| Crystal | Space group | Case | Method | Remark | Result |
|---|---|---|---|---|---|
| baddeleyite-type HfO₂ | - | nearest-neighbor Lu_Hf–Ta_Hf pair, charge +1, spin 1/2, about C1 symmetry, nucleus: O with 2 Hf at 2.14 to 2.16 Å and 1 Lu at 2.33 Å, with the most spin | r2SCAN on HSE06 geometries | in a test radical the isotropic part was over 25% off the all-electron value | isotropic hyperfine interaction with the oxygen-17 nucleus -76.6 MHz; anisotropic part b of the ¹⁷O hyperfine interaction (A∥ = a_iso + 2b) -97.1 MHz |
| α-Al₂O₃ | R-3c | Niᵢ center, charge +1, spin 1/2, about Ci symmetry, nucleus: O with 4 Al at 1.88 to 2.05 Å and 1 Ni at 2.01 Å, 2.01 Å from the atom with the most spin, mean of 4 alike | DD-PBE0 on HSE06 geometries | - | isotropic hyperfine interaction with the oxygen-17 nucleus -29.0 MHz; anisotropic part b of the ¹⁷O hyperfine interaction (A∥ = a_iso + 2b) -6.00 MHz; ¹⁷O quadrupole coupling constant 1.83 MHz; net spin within the atom's Voronoi cell 0.026 electrons |
| HfO₄Zr | Pc | nearest-neighbor W_Hf–Oᵢ pair, polar orthorhombic phase, Hf and Zr in alternate (001) planes, charge +1, spin 1/2, about C1 symmetry, nucleus: O with 1 Hf at 1.97 Å and 2 Zr at 2.01 to 2.08 Å, 2.48 Å from the atom with the most spin | DD-PBE0 on HSE06 geometries | this charge is never the stable one | isotropic hyperfine interaction with the oxygen-17 nucleus -2.77 MHz; anisotropic part b of the ¹⁷O hyperfine interaction (A∥ = a_iso + 2b) -2.49 MHz; ¹⁷O quadrupole coupling constant 1.07 MHz; net spin within the atom's Voronoi cell 0.012 electrons |
| monoclinic O₂Zr | - | Ru_Zr center, charge 0, spin 1, about C1 symmetry, nucleus: O with 3 Zr at 2.07 to 2.15 Å, 2.8 Å from the atom with the most spin | DD-PBE0 on HSE06 geometries | - | isotropic hyperfine interaction with the oxygen-17 nucleus -5.55 MHz; anisotropic part b of the ¹⁷O hyperfine interaction (A∥ = a_iso + 2b) -2.23 MHz; ¹⁷O quadrupole coupling constant 1.71 MHz; net spin within the atom's Voronoi cell 0.026 electrons |
| monoclinic Ga₂O₃ | - | nearest-neighbor C_O–Cl_O pair, charge 0, spin 1/2, on the O site with 3 Ga at a mean 1.91 Å and the O site with 4 Ga at a mean 2.01 Å, about Cs symmetry, nucleus: O with 4 Ga at 1.86 to 2.14 Å, 2.79 Å from the atom with the most spin, mean of 2 alike | HSE | this charge is never the stable one | isotropic hyperfine interaction with the oxygen-17 nucleus -14.9 MHz; anisotropic part b of the ¹⁷O hyperfine interaction (A∥ = a_iso + 2b) -5.69 MHz; ¹⁷O quadrupole coupling constant -2.94 MHz; asymmetry parameter η 0.89; net spin within the atom's Voronoi cell 0.031 electrons; PAW-sphere s spin population of the atom 0.002 electrons |